r2SCAN+U predicts that monoclinic CaNi₃(P₂O₇)₂ (P2₁/c, no. 14) has an rms vibrational amplitude of Ca in the a direction at 298 K of 0.083 Å, an rms displacement of Ca along the b axis at 298 K of 0.097 Å, a square root of the c-axis mean-square displacement (MSD) of Ca at 298 K of 0.100 Å, an rms vibrational amplitude of Ni in the a direction at 298 K of 0.071 Å, an rms displacement of Ni along the b axis at 298 K of 0.069 Å and a square root of the c-axis mean-square displacement (MSD) of Ni at 298 K of 0.070 Å.

r2SCAN+U gives orthorhombic NiCrO₄ (nickel chromate) (Cmcm, no. 63) an rms vibrational amplitude of O in the a direction at 298 K of 0.086 Å, an rms displacement of O along the b axis at 298 K of 0.088 Å and a square root of the c-axis mean-square displacement (MSD) of O at 298 K of 0.089 Å.

r2SCAN+rVV10 gives monoclinic CH₃KO₄S (P2₁/c, no. 14) an rms vibrational amplitude of S in the a direction at 298 K of 0.137 Å, an rms displacement of S along the b axis at 298 K of 0.113 Å and a square root of the c-axis mean-square displacement (MSD) of S at 298 K of 0.124 Å.

r2SCAN+U gives FeSc(AsO4)2 (I-4m2) a square root of the c-axis mean-square displacement (MSD) of Fe at 298 K of 0.086 Å, a root mean square atomic displacement (Fe, ⊥ c, 298 K) of 0.076 Å, a square root of the c-axis mean-square displacement (MSD) of Sc at 298 K of 0.065 Å, a root mean square atomic displacement (Sc, ⊥ c, 298 K) of 0.065 Å, a square root of the c-axis mean-square displacement (MSD) of As at 298 K of 0.053 Å and a root mean square atomic displacement (As, ⊥ c, 298 K) of 0.065 Å.

r²SCAN predicts that rhombohedral MnSc₂ZrS₆ (R3, no. 146) has a square root of the c-axis mean-square displacement (MSD) of S at 298 K of 0.096 Å and a root mean square atomic displacement (S, ⊥ c, 298 K) of 0.091 Å.

r2SCAN+U predicts that rhombohedral Y₂MnSnO₆ (R3, no. 146) has a square root of the c-axis mean-square displacement (MSD) of O at 298 K of 0.087 Å and a root mean square atomic displacement (O, ⊥ c, 298 K) of 0.078 Å.

r2SCAN+rVV10 predicts that trigonal ordered CdSe₀.₅S₀.₅ (P3m1, no. 156) has a square root of the c-axis mean-square displacement (MSD) of Cd at 298 K of 0.145 Å, a root mean square atomic displacement (Cd, ⊥ c, 298 K) of 0.143 Å, a square root of the c-axis mean-square displacement (MSD) of Se at 298 K of 0.127 Å, a root mean square atomic displacement (Se, ⊥ c, 298 K) of 0.133 Å, a square root of the c-axis mean-square displacement (MSD) of S at 298 K of 0.127 Å and a root mean square atomic displacement (S, ⊥ c, 298 K) of 0.122 Å.

r²SCAN gives YRh3Si2 (Imma) an rms vibrational amplitude of Y in the a direction at 298 K of 0.088 Å, an rms displacement of Y along the b axis at 298 K of 0.079 Å, a square root of the c-axis mean-square displacement (MSD) of Y at 298 K of 0.084 Å, an rms vibrational amplitude of Rh in the a direction at 298 K of 0.082 Å, an rms displacement of Rh along the b axis at 298 K of 0.065 Å and a square root of the c-axis mean-square displacement (MSD) of Rh at 298 K of 0.067 Å.

r²SCAN gives trigonal CsK₂Ho(PO₄)₂ (P3̄m1, no. 164) a square root of the c-axis mean-square displacement (MSD) of Cs at 298 K of 0.106 Å, a root mean square atomic displacement (Cs, ⊥ c, 298 K) of 0.136 Å, a square root of the c-axis mean-square displacement (MSD) of K at 298 K of 0.155 Å, a root mean square atomic displacement (K, ⊥ c, 298 K) of 0.115 Å, a square root of the c-axis mean-square displacement (MSD) of Ho at 298 K of 0.092 Å and a root mean square atomic displacement (Ho, ⊥ c, 298 K) of 0.068 Å.

r2SCAN+rVV10 gives YInTeSe (R3m) a square root of the c-axis mean-square displacement (MSD) of Y at 298 K of 0.138 Å, a root mean square atomic displacement (Y, ⊥ c, 298 K) of 0.096 Å, a square root of the c-axis mean-square displacement (MSD) of In at 298 K of 0.174 Å, a root mean square atomic displacement (In, ⊥ c, 298 K) of 0.176 Å, a square root of the c-axis mean-square displacement (MSD) of Te at 298 K of 0.124 Å and a root mean square atomic displacement (Te, ⊥ c, 298 K) of 0.109 Å.

r²SCAN gives orthorhombic Ca₄N₂S (Cmcm, no. 63) an rms vibrational amplitude of S in the a direction at 298 K of 0.081 Å, an rms displacement of S along the b axis at 298 K of 0.093 Å and a square root of the c-axis mean-square displacement (MSD) of S at 298 K of 0.109 Å.

r²SCAN predicts that LaY3V4O16 (C222) has an rms vibrational amplitude of V in the a direction at 298 K of 0.060 Å, an rms displacement of V along the b axis at 298 K of 0.072 Å, a square root of the c-axis mean-square displacement (MSD) of V at 298 K of 0.072 Å, an rms vibrational amplitude of O in the a direction at 298 K of 0.088 Å, an rms displacement of O along the b axis at 298 K of 0.103 Å and a square root of the c-axis mean-square displacement (MSD) of O at 298 K of 0.103 Å.